First-principles data

LC-ωPBE-D3(BJ)/SMD//B3LYP-D4 predicts that the process SiF3(PH2) + H2O → SiF3(OH) + PH3 in the aqueous phase (undissociated molecules at 1 mol/L in pure water, no explicit solvent) (remark: checked against only a few measurements) has a G(products) − G(reactants) at 25 °C of -83.1 kJ mol⁻¹.

r²SCAN predicts that a Zn atom (bonded to 4 O at 1.95 to 2.09 Å) in amorphous Ga-Zn oxide (Ga:Zn = 1:5) (defect-free, quenched sample 4) (remark: such values missed their lab check; a learned potential made the glass; the sign means little, as η is near 1) has a C_Q (e²qQ/h) of ⁶⁷Zn of 8.0 MHz and an asymmetry parameter of the nuclear quadrupole interaction of 0.91.

r²SCAN predicts that an ordered alloy with Mo on 1 of 16 Cu sites in Cu (space group Fm-3m) (neutral Cu15Mo cell of symmetry Im-3m, in tension along [110], other stresses relaxed) (remark: run without spin, though a magnetic state lies lower at the highest stress) has an interatomic distance for the most elongated Cu–Cu neighbor pair under 0% tensile strain of 2.526 Å, an interatomic distance for the most elongated Cu–Cu neighbor pair under 1% tensile strain of 2.556 Å, an interatomic distance for the most elongated Cu–Cu neighbor pair under 2.5% tensile strain of 2.603 Å, an interatomic distance for the most elongated Cu–Cu neighbor pair under 5% tensile strain of 2.683 Å, an interatomic distance for the most elongated Cu–Cu neighbor pair under 6.2% tensile strain of 2.723 Å and an interatomic distance for the most elongated Cu–Cu neighbor pair under 6.9% tensile strain of 2.744 Å.

PBEsol on rescaled r2SCAN geometries gives the V_Ti–He complex in titanium disilicide (TiSi2) (space group Cmcm, #63) (remark: not checked against measurements) a log₁₀(N_vac/N_host) for a trapped He fraction of 0.5 at T = 100 °C of -38.6, a log₁₀(N_vac/N_host) for a trapped He fraction of 0.5 at T = 400 °C of -21.8 and a log₁₀(N_vac/N_host) for a trapped He fraction of 0.5 at T = 800 °C of -14.0.

r2SCAN on HSE06 geometries predicts that a defect pair of Zr substituting for Hf and Lu substituting for Hf (Zr_{Hf}–Lu_{Hf}) in m-hafnium(IV) oxide (charge 0, spin 1/2, about C1 symmetry, nucleus: Lu with 7 O at 2.14 to 2.33 Å, part of the defect, 2.25 Å from the atom with the most spin) (remark: the isotropic part lacks core polarization) has an isotropic ¹⁷⁵Lu hyperfine coupling a of -21.4 MHz and an anisotropic ¹⁷⁵Lu hyperfine constant b (A∥ = a + 2b) of 2.07 MHz.

r²SCAN predicts that an O atom (bonded to 2 In and 1 Ga; 3.07 Å from the defect) at interstitial H (charge +1; as a hydroxyl; nearest metals Ga at 2.2 Å, Ga at 2.4 Å, Ga at 2.7 Å, Ga at 2.7 Å and Ga at 2.8 Å) in amorphous In-Ga-O with In:Ga = 1:2 (remark: such values missed their lab check; a learned potential made the glass; includes a lasting rearrangement of the glass) has a ¹⁷O QCC (C_Q) of 5.33 MHz and an asymmetry parameter of the nuclear quadrupole interaction of 0.16.

r2SCAN+rVV10//rev-vdW-DF2 predicts that the reaction HCOOH* → HCOO* + H* on Mo(321) precovered with 7.2 Cl per nm² (1.11 nm² cell) (remark: the same calculation in rev-vdW-DF2 missed its lab check on clean surfaces' barriers; the layer rearranges into a higher form than its reference, and a lower one may exist) has a forward barrier Ea,fwd, referenced to the adsorbed reactant of 0.49 eV.

ωB97M-V without VV10//ωB97X-D3(BJ) predicts that gaseous TeMePh (name: methyl(phenyl)tellurium) has a permanent dipole moment of 1.05 D.

detailed balance with unit sticking on optB88-vdW//rev-vdW-DF2 predicts that MoOBr adsorbate on Mo5Si3(110), Si-terminated (remark: the same calculation in rev-vdW-DF2 missed its lab check on binding energies) has a log10 of the desorption rate constant in s⁻¹ at 200 °C of -33.4, a log10 of the desorption rate constant in s⁻¹ at 300 °C of -24.3 and a log10 of the desorption rate constant in s⁻¹ at 400 °C of -17.9.

ωB97M-V/SMD//B3LYP-D4 predicts that the reaction in which H2O2 in water oxidizes the aluminum–nitrogen bond of the AlN model cluster AlCl2(H2O)-NH2 (3 further explicit waters, etchant at 1 mol/L, multistep oxidation) (remark: this method missed its lab check; B3LYP-D4 and ωB97M-V disagree, so the saddle may be misplaced; probably too high, as this functional overestimates saddles with a long O-O bond; the metal has fewer neighbors than in many solids, so may react far more easily than its film; the metal may hold too few waters; ωB97M-V's barriers on metals are below measured ones) has a gas-phase electronic energy component of the Gibbs free energy of activation at 25 °C of 143.6 kJ mol⁻¹, a solvation contribution to the Gibbs free energy of activation (implicit solvent, 25 °C) of 33.6 kJ mol⁻¹, a zero-point component ΔE_ZPE of the Gibbs activation energy at 25 °C of -10.2 kJ mol⁻¹, a thermal contribution to the activation enthalpy (excluding zero-point energy) at 25 °C of 1.2 kJ mol⁻¹ and an entropic contribution (−TΔS‡) to the Gibbs free energy of activation at 25 °C of -3.5 kJ mol⁻¹.

rev-vdW-DF2 gives the step NH3* → NH2* + H* on p-cymene-precovered Ru(10-15) (0.6 p-cymene/nm²) (1.69 nm² cell, cymene: p-cymene) (remark: this method missed its lab check on clean surfaces' barriers; the barrier may be too high, as the path starts above the reactants' lowest state; the search may have missed a lower arrangement of the layer; the clean surface's cell may differ in width) a difference in gas-referenced transition-state energy between the covered and clean surfaces (covered − clean) of 0.15 eV.

r2SCAN+rVV10 gives the band of the Si-O stretch of OH bonded to Si (mixed with the motion of the slab's own bonds; 2 modes per cell) at the reacting site after the step O-MoCl4* + SiH4 → O-MoHCl3* + SiH3Cl (earlier: MoCl5 binds at O-H and loses Cl as HCl) on α-cristobalite SiO2(101) with 4.9 single silanols per nm² (1.6 nm² cell) (remark: the product may have lower forms) an average length of the stretching bonds of 1.621 Å.

r²SCAN predicts that cubic BN (F-43m) with Si on 6.25% of the N sites (5.3×10²¹ cm⁻³) (periodic array of neutral dopants, at the undoped r2SCAN lattice, site symmetry -43m, no spin-orbit coupling) (remark: not checked against measurements; another form is close in energy, and other methods may prefer it; its carriers are neither clearly free nor bound; the valence band edge is ill-defined) has a calculated band centre of the minority-spin Si p impurity band in the band gap above the VBM of 1.62 eV, a calculated minimum energy of the minority-spin Si p impurity band in the band gap, measured from the valence-band edge of 1.32 eV, a calculated top of the spin-minority Si p states within the gap relative to the valence band maximum of 1.91 eV, an electron filling of the spin-minority Si p-derived gap level of 86 % and a Si projection of the minority-spin Si p-like in-gap band of 28 %.

HSE gives an unsaturated bond on a Si atom bonded to three O atoms, close to the interface of SiO2 on Si(110) (4.3 Å into the amorphous SiO2 from interface 2, total charge 0, reaction: Si• + H2O → Si-OH + H) (remark: one path at one site in one model; an end point may not be fully relaxed; the path dips below its start; not checked against measurements) an energy of reaction (final minus initial state) of -0.43 eV.

HSE06 on r2SCAN geometries predicts that diamond (Fd-3m) with Al on 0.781% of the C sites (1.4×10²¹ cm⁻³) (periodic array of neutral dopants, at the undoped r2SCAN lattice, no spin-orbit coupling) (remark: not checked against measurements; unreliable, as the coarse k-mesh may polarize the carriers falsely; its carriers are neither clearly free nor bound) has a magnetic moment per dopant atom of 1 Bohr magnetons, a spin magnetic moment at the Al site of 0.09 Bohr magnetons and a magnetic moment on the ligands of Al of 0.31 Bohr magnetons.

HSE gives a defect pair of the C self-interstitial and substitutional Be (C_{i}–Be_{C}) in carbon (C) (space group Fd-3m, #227) (charge -1, spin 1/2, about C1 symmetry, nucleus: Be with 5 C at 1.59 to 1.82 Å, part of the defect, 1.59 Å from the atom with the most spin) (remark: this charge is never the stable one) a ⁹Be hyperfine tensor principal value of least absolute size of 1.05 MHz, an intermediate-magnitude principal ⁹Be hyperfine value of 3.18 MHz and a ⁹Be hyperfine eigenvalue with the largest magnitude of 4.86 MHz.

DD-PBE0 on HSE06 geometries gives Fe on Ga's site next to S on N's site in wurtzite GaN (space group P63mc) (charge +1, spin 5/2, about C3v symmetry, nucleus: Fe with 3 N at 1.93 Å and 1 S at 2.29 Å, part of the defect and with the most spin) (remark: transition-metal guests' couplings missed their lab check; the orbital term is left out, and may be large) an A_iso(⁵⁷Fe) of -7.63 MHz and a ⁵⁷Fe dipolar hyperfine parameter A_dip (A∥ = A_iso + 2A_dip) of -0.17 MHz.

GGA-PBEsol predicts that calcium and tin co-doped AlN, rocksalt phase, at 16.7% and 16.7% of the cation sites, respectively (stress-free, one quasi-random Al32Ca8Sn8N48 cell) (remark: not checked against measurements) has a lattice parameter a of 4.310 Å.

HSE06-D3(BJ)//r2SCAN+rVV10 gives the reaction H* + H* → H2(g) (recombinative desorption) at neighbouring atoms of two dimers in one row (Si-H and Si-H) on H-covered Si0.25Ge0.75(001)-2×1, strained to the lattice of Si (−3.0%) (2.36 nm² cell) (remark: its k-points omit Γ, so the gap may be too wide; one random arrangement of the alloy) a calculated pre-reaction bandgap of the thin slab with surface states included of 2.19 eV, a pre-reaction HOMO level of the slab relative to E_vac of -5.13 eV, a slab LUMO energy relative to vacuum before the reaction step of -2.95 eV, a calculated transition-state bandgap of the thin slab with surface states included of 1.41 eV, a calculated HOMO–LUMO gap of the thin slab after reaction (including surface states, any gaseous by-product removed) of 1.40 eV and an E_HOMO − E_vac of the slab after the reaction step with any gaseous product removed of -5.12 eV.

r²SCAN predicts that an O atom (bonded to 1 In and 3 Zn; 2.70 Å from the defect) at an O vacancy (charge +2; the missing O was bonded to 2 In and 2 Zn; nearest metals Zn at 2.3 Å, Zn at 2.4 Å, In at 2.5 Å, In at 2.6 Å and Zn at 2.9 Å) in amorphous In-Zn-O with In:Zn = 1:3 (remark: such values missed their lab check; a learned potential made the glass) has a ¹⁷O QCC (C_Q) of 1.89 MHz and an asymmetry parameter of the nuclear quadrupole interaction of 0.70.

RPBE on rescaled r2SCAN geometries gives B in an interstitial position (B_{i}) in columbium carbide (NbC) (space group Fm-3m, #225) (under 1 bar each of B2H6 and H2, if no compound forms) (remark: not checked against measurements; the defect's cell may have distorted, which slightly raises its energy) a log₁₀ solubility of B (B/host atomic ratio) at 100 °C of -35.9, a log₁₀ solubility of B (B/host atomic ratio) at 400 °C of -17.4 and a log₁₀ solubility of B (B/host atomic ratio) at 800 °C of -8.8.

r2SCAN+rVV10 with HSE06 band edges gives Ru in an interstitial position (Ru_{i}) in tellurobismuthite (dibismuth tritelluride) (in the growth that favours it most, with chemical potentials relative to the elements of -0.34 eV for Ru) (remark: a lower state may be missing; not checked against measurements) an E_form at the VBM (q = +3) of 1.12 eV, an E_form at the VBM (q = +2) of 1.13 eV, an E_form at the VBM (q = +1) of 1.67 eV, an E_form at the VBM (q = 0) of 2.37 eV, an E_form at the VBM (q = -1) of 3.21 eV and an E_form at the VBM (q = -2) of 3.85 eV.

HSE06 on r2SCAN geometries predicts that an O atom (bonded to 2 Ga and 1 Zn; 3.85 Å from the defect) at interstitial H (charge +1; as a hydroxyl; nearest metals Ga at 2.3 Å, Zn at 2.4 Å, Ga at 2.5 Å, Ga at 2.5 Å and Zn at 2.6 Å) in amorphous Ga-Zn oxide (Ga:Zn = 2:1) (remark: such values missed their lab check; a learned potential made the glass) has a ¹⁷O QCC (C_Q) of 6.09 MHz.

rev-vdW-DF2 gives the reaction SiH3Cl* → SiH2Cl* + H* on Si-terminated CoSi2(111) precovered with 2.7 Me-amd per nm² (1.49 nm² cell, Me-amd: N,N'-dimethylacetamidinate) (remark: this method missed its lab check on clean surfaces' barriers; the layer has a lower arrangement that the search missed; DFT didn't follow the whole path) a forward barrier Ea,fwd, referenced to the adsorbed reactant of 0.30 eV.